Calculated properties

[r²SCAN] Rh2IrZn5 (I4/mmm, No. 139) (remark: metallic, and in good metals electrons carry most of the heat): B/G = 2.55, longitudinal sound velocity v_L = 5.01 km s⁻¹, transverse speed of sound = 2.54 km s⁻¹, average sound velocity = 2.85 km s⁻¹, Debye temperature (Θ_D) = 357 K, minimal lattice thermal conductivity (k_min) = 1.0 W m⁻¹ K⁻¹